Relaxed structures from a DFT study of one Nb atom on free-standing monolayer 1T-HfSe2 with two Se vacancies, one in each face and as close as they can be

They can include metastable forms and reference structures, such as a clean host or a free molecule. Learned potentials proposed many of the starting structures, and made any amorphous part.

A slab (Hf16NbSe30, net moment 3 μB), relaxed in r2SCAN+rVV10:
47
Lattice="15.019 0 0 -7.5095 13.0068 0 0 0 17" pbc="T T F"
Se 0.968 2.822 6.552
Se 12.187 2.734 6.868
Se 4.777 2.753 6.895
Se -0.912 5.973 6.928
Se 2.884 5.982 6.937
Se -4.739 12.355 6.947
Se 8.47 2.673 7.007
Se 6.61 5.998 7.049
Se 10.311 5.956 6.978
Se -2.826 9.186 7.001
Se 0.974 9.207 7.012
Se -0.932 12.469 6.968
Se 4.73 9.261 7.134
Se 8.434 9.3 7.101
Se 2.903 12.371 7.081
Hf 2.651 1.66 8.244
Hf -0.717 1.817 8.32
Hf -2.767 4.819 8.44
Hf 0.989 4.768 8.438
Hf 10.388 1.63 8.519
Hf 4.686 4.806 8.512
Hf -0.923 8.073 8.493
Hf -2.777 11.407 8.527
Hf 6.533 1.653 8.566
Hf 8.462 4.84 8.585
Hf -4.626 8.034 8.556
Hf 2.765 7.991 8.565
Hf 0.853 11.398 8.565
Hf 6.576 8.076 8.678
Hf -6.357 11.288 8.709
Hf 4.43 11.189 8.841
Se 12.542 0.526 9.85
Se 4.512 0.575 9.998
Se 8.482 0.55 10.105
Se 2.846 3.712 10.069
Se -0.899 3.765 10.062
Se 6.579 3.772 10.131
Se 10.397 3.755 10.09
Se 0.92 6.925 10.088
Se -2.788 6.999 10.107
Se -0.963 10.273 10.094
Se 6.633 10.427 10.105
Se 4.684 7.004 10.16
Se 8.499 7.004 10.158
Se -4.612 10.29 10.195
Se 2.663 10.195 10.273
Nb 0.959 2.027 10.448

A slab (Hf16NbSe30, net moment 3 μB), relaxed in r2SCAN+rVV10:
47
Lattice="15.019 0 0 -7.5095 13.0068 0 0 0 17" pbc="T T F"
Se 0.939 2.715 6.78
Se 12.131 2.706 6.812
Se 10.31 5.955 6.844
Se 8.407 9.156 6.812
Se -4.691 12.467 6.78
Se 4.697 2.714 6.888
Se 8.431 2.688 6.92
Se -0.953 5.961 6.863
Se 2.858 5.997 6.884
Se 6.541 5.961 6.92
Se -2.826 9.204 6.863
Se 0.977 9.238 6.937
Se -0.889 12.488 6.884
Se 4.691 9.355 7.008
Se 2.935 12.396 7.008
Hf 2.819 1.63 8.322
Hf -0.94 1.69 8.285
Hf -6.517 11.351 8.286
Hf 10.35 1.614 8.445
Hf 0.942 4.888 8.377
Hf 12.153 4.874 8.409
Hf -0.95 8.125 8.399
Hf 10.296 8.091 8.41
Hf 6.571 8.16 8.445
Hf -2.808 11.382 8.377
Hf 6.577 1.621 8.499
Hf 4.691 4.89 8.499
Hf 8.421 4.865 8.459
Hf 2.82 8.105 8.494
Hf 0.918 11.401 8.494
Hf 4.609 11.335 8.811
Se -0.893 3.675 9.94
Se -4.775 10.399 9.94
Se 4.582 0.531 9.958
Se 2.748 3.707 9.958
Se 10.333 3.808 10.002
Se -2.829 7.04 9.975
Se 0.91 7.008 9.984
Se 8.462 7.048 10.002
Se -0.988 10.295 9.984
Se 8.44 0.555 10.053
Se 12.233 0.667 10.072
Se 6.572 3.797 10.05
Se 4.698 7.036 10.053
Se 6.692 10.265 10.071
Se 2.76 10.267 10.204
Nb 7.112 12.78 10.221

A slab (Hf16NbSe30, net moment 3 μB), relaxed in r2SCAN+rVV10:
47
Lattice="15.019 0 0 -7.5095 13.0068 0 0 0 17" pbc="T T F"
Se 11.825 2.888 6.657
Se 8.408 8.809 6.665
Se -0.908 5.922 7.04
Se 10.19 5.889 6.963
Se 0.918 9.202 7.034
Se 4.654 9.222 7.009
Se -2.835 9.261 7.04
Se 2.805 12.427 7.008
Se 8.313 2.693 7.065
Se 2.806 5.888 7.104
Se 6.487 5.858 7.067
Se -1.009 12.495 7.103
Se 0.997 2.547 7.234
Se 4.717 2.725 7.179
Se -4.809 12.598 7.235
Hf -1.327 2.364 8.239
Hf -6.14 10.687 8.25
Hf 10.262 1.683 8.469
Hf 6.585 8.048 8.477
Hf 12.091 5.037 8.551
Hf 2.772 8.05 8.576
Hf 10.403 7.961 8.552
Hf -0.973 8.112 8.56
Hf 4.418 11.22 8.626
Hf 0.848 11.385 8.574
Hf 8.433 4.871 8.668
Hf -2.774 11.347 8.747
Nb 0.304 0.186 8.75
Hf 6.615 1.615 8.784
Hf 3.022 1.745 8.811
Hf 0.931 4.934 8.75
Hf 4.706 4.922 8.785
Se 12.613 0.565 9.695
Se 6.787 10.638 9.712
Se 10.328 3.75 10.126
Se 8.411 7.071 10.129
Se 8.566 0.528 10.201
Se -1.031 3.961 10.217
Se -2.801 7.058 10.228
Se 0.925 7.105 10.208
Se 4.737 7.155 10.205
Se -4.598 10.14 10.219
Se -0.895 10.259 10.206
Se 2.767 10.271 10.223
Se 4.702 0.494 10.342
Se 2.777 3.826 10.343
Se 6.585 3.803 10.297

A slab (Hf16NbSe30, net moment 3 μB), relaxed in r2SCAN+rVV10:
47
Lattice="15.019 0 0 -7.5095 13.0068 0 0 0 17" pbc="T T F"
Se 8.517 2.752 6.524
Se 4.648 2.712 6.618
Se 6.575 6.007 6.568
Se 10.374 6.017 6.577
Se -2.831 9.265 6.552
Se 0.983 9.301 6.63
Se -0.912 12.496 6.572
Se 12.362 2.656 6.738
Se -0.864 5.972 6.696
Se 2.751 6.043 6.674
Se 4.757 9.409 6.722
Se 8.428 9.381 6.701
Se -4.836 12.546 6.745
Se 2.997 12.497 6.752
Hf 6.685 1.681 8.089
Hf 8.471 4.93 8.141
Hf 4.713 4.956 8.143
Hf 6.606 8.139 8.143
Hf -0.948 8.271 8.138
Hf -2.77 11.366 8.137
Hf 10.293 1.692 8.171
Hf -2.825 4.978 8.202
Hf -4.688 8.169 8.185
Hf 2.886 8.268 8.195
Hf 0.97 11.455 8.165
Hf 3.135 1.534 8.341
Hf 0.956 5.296 8.432
Hf -6.515 11.356 8.495
Hf 4.68 11.408 8.523
Hf 13.773 1.636 8.634
Se 2.759 3.802 9.623
Se 8.416 0.616 9.738
Se 6.581 3.836 9.679
Se 10.315 3.88 9.731
Se 4.702 7.046 9.735
Se 8.482 7.038 9.731
Se -2.8 7.126 9.732
Se -0.918 10.38 9.726
Se 4.85 0.528 9.829
Se 1.033 0.76 9.782
Se -0.897 3.886 9.821
Se 0.93 7.3 9.899
Se -4.616 10.318 9.866
Se 2.774 10.355 9.902
Se 6.627 10.012 9.985
Se 11.91 0.701 10.157
Nb 6.549 12.428 10.476
